DFT (PBEsol) predicts that Y-substituted rutile TiO2 (8-f.u. supercell, 2 Y_Ti, 1 oxygen vacancy) ((110) film commensurately strained to a RuO2 substrate, minimum-energy configuration among those examined, Cm symmetry, ideal rutile axes ordered a ≤ b) (remark: not checked against measurements; the rutile cell may be better seen as another phase, as it has trigonal-prismatic sites; the rutile cell is partly reconstructed; for one orientation of the dopants) has a volume per formula unit of 34.66 Å³ and a largest absolute difference between a cell angle and 90° of 13.0 °.